Computed values

| crystal | symmetry | functional | result |
|---|---|---|---|
| orthorhombic FrAuNpTe₃ | No. 63 | r2SCAN+rVV10 | principal component of the electric field gradient at the gold site -5.23 ×10²¹ V/m²; EFG asymmetry parameter η at the Au site 0.23; Au quadrupolar coupling constant C_Q (absolute value) 69.2 MHz; highest Au NQR frequency 34.9 MHz |
| CaAu2GeSe4 | I222 | r2SCAN+rVV10 | principal component of the electric field gradient at the gold site -42.7 ×10²¹ V/m²; EFG asymmetry parameter η at the Au site 0.04 |
| tetragonal CaTa₂Ir₂ | No. 139 | r2SCAN | principal component of the electric field gradient at the iridium site -25.5 ×10²¹ V/m²; EFG asymmetry parameter η at the Ir site 0.00; Ir quadrupolar coupling constant C_Q (absolute value) 504 MHz; highest Ir NQR frequency 252 MHz |
| orthorhombic TiV₂Ir | No. 40 | r2SCAN | principal component of the electric field gradient at the iridium site 2.72 ×10²¹ V/m²; EFG asymmetry parameter η at the Ir site 0.17 |
| rhombohedral EuIr₃Ge₇ | No. 167 | r2SCAN | principal component of the electric field gradient at the europium site 2.38 ×10²¹ V/m²; Eu quadrupolar coupling constant C_Q (absolute value) 52.0 MHz; highest Eu NQR frequency 15.6 MHz; principal component of the electric field gradient at the iridium site 8.36 ×10²¹ V/m²; EFG asymmetry parameter η at the Ir site 0.72 |
| tetragonal Ti₅Nb₂Au | No. 139 | r2SCAN | principal component of the electric field gradient at the gold site 0.20 ×10²¹ V/m²; EFG asymmetry parameter η at the Au site 0.00 |
| La8Rh3Pt2 | C2/m | r2SCAN | principal component of the electric field gradient at the platinum site 8.76 ×10²¹ V/m²; EFG asymmetry parameter η at the Pt site 0.70 |
| RbTlHg2F8 | P2/m | r2SCAN | principal component of the electric field gradient at the mercury site -37.6 ×10²¹ V/m²; EFG asymmetry parameter η at the Hg site 0.47; Hg quadrupolar coupling constant C_Q (absolute value) 352 MHz; highest Hg NQR frequency 182 MHz |
| orthorhombic V₂Co₃Pt | No. 65 | r2SCAN | principal component of the electric field gradient at the platinum site 5.11 ×10²¹ V/m²; EFG asymmetry parameter η at the Pt site 0.49 |
| triclinic C₁₀H₉Cl₂HgN₃ | No. 2 | r2SCAN+rVV10 | principal component of the electric field gradient at the mercury site 23.4 ×10²¹ V/m²; EFG asymmetry parameter η at the Hg site 0.51; Hg quadrupolar coupling constant C_Q (absolute value) 219 MHz; highest Hg NQR frequency 114 MHz |
| hexagonal Y₃RhPt₂Sn₃ | No. 189 | r2SCAN | principal component of the electric field gradient at the platinum site 37.8 ×10²¹ V/m²; EFG asymmetry parameter η at the Pt site 0.00 |
| rhombohedral Sr₂MgIr | No. 160 | r2SCAN+rVV10 | principal component of the electric field gradient at the iridium site 6.61 ×10²¹ V/m²; EFG asymmetry parameter η at the Ir site 0.00 |
| BaIr2In3 | Cmcm | r2SCAN | principal component of the electric field gradient at the iridium site -18.4 ×10²¹ V/m²; EFG asymmetry parameter η at the Ir site 0.06 |
| hexagonal TmPt₂B | No. 180 | r2SCAN | principal component of the electric field gradient at the platinum site 17.3 ×10²¹ V/m²; EFG asymmetry parameter η at the Pt site 0.34; EFG asymmetry parameter η at the B site 0.20 |
| La2PdAuZn4 | Amm2 | r2SCAN | principal component of the electric field gradient at the gold site 33.5 ×10²¹ V/m²; EFG asymmetry parameter η at the Au site 0.26 |
| monoclinic Cs₂Au₂Tl | No. 15 | r2SCAN | principal component of the electric field gradient at the gold site 18.9 ×10²¹ V/m²; EFG asymmetry parameter η at the Au site 0.42 |
| tetragonal La₅In₂Bi | No. 140 | r2SCAN | principal component of the electric field gradient at the indium site -9.25 ×10²¹ V/m²; EFG asymmetry parameter η at the In site 0.67; In quadrupolar coupling constant C_Q (absolute value) 173 MHz; highest In NQR frequency 27.7 MHz; principal component of the electric field gradient at the bismuth site -17.8 ×10²¹ V/m²; EFG asymmetry parameter η at the Bi site 0.00 |
| trigonal LaAgAu₂Al₂ | No. 164 | r2SCAN | principal component of the electric field gradient at the gold site 6.77 ×10²¹ V/m²; EFG asymmetry parameter η at the Au site 0.00; Au quadrupolar coupling constant C_Q (absolute value) 89.6 MHz; highest Au NQR frequency 44.8 MHz |
| CaYPt | Pnma | r2SCAN | principal component of the electric field gradient at the platinum site -11.1 ×10²¹ V/m²; EFG asymmetry parameter η at the Pt site 0.81 |
| monoclinic Y₆AuP₂Se₃ | No. 12 | r2SCAN | principal component of the electric field gradient at the gold site 16.7 ×10²¹ V/m²; EFG asymmetry parameter η at the Au site 0.73; Au quadrupolar coupling constant C_Q (absolute value) 221 MHz; highest Au NQR frequency 120 MHz |
| tetragonal LiY₂Si₂ | No. 127 | r2SCAN | principal component of the electric field gradient at the lithium site 0.08 ×10²¹ V/m²; EFG asymmetry parameter η at the Li site 0.00; Li quadrupolar coupling constant C_Q (absolute value) 0.074 MHz; highest Li NQR frequency 0.037 MHz; principal component of the electric field gradient at the yttrium site 6.16 ×10²¹ V/m²; EFG asymmetry parameter η at the Y site 0.53 |
| orthorhombic RaGdAuSe₃ | No. 63 | r2SCAN+rVV10 | principal component of the electric field gradient at the gold site -8.45 ×10²¹ V/m²; EFG asymmetry parameter η at the Au site 0.71; Au quadrupolar coupling constant C_Q (absolute value) 112 MHz; highest Au NQR frequency 60.4 MHz |
| C12H11HgI2N9O | P-1 | r2SCAN+rVV10 | principal component of the electric field gradient at the mercury site -37.3 ×10²¹ V/m²; EFG asymmetry parameter η at the Hg site 0.17; Hg quadrupolar coupling constant C_Q (absolute value) 349 MHz; highest Hg NQR frequency 175 MHz |
| Pr2MgIrO6 | P21/c | r2SCAN | principal component of the electric field gradient at the iridium site -28.7 ×10²¹ V/m²; EFG asymmetry parameter η at the Ir site 0.15 |